Calculated properties

compound	space group	functional	intensity reflection coefficient at 450 nm [%]	intensity reflection coefficient at 550 nm [%]	intensity reflection coefficient at 633 nm [%]	intensity reflection coefficient at 650 nm [%]
trigonal CuZnSe₂	No. 156	r²SCAN	12	6	6	11
monoclinic Hf₃Cu₂Al₄	No. 12	r²SCAN	44	46	50	50
tetragonal DyNi₂Si₂	No. 139	r²SCAN	38	38	49	50
tetragonal W₃Mo₄Cr	No. 123	r²SCAN	57	58	58	58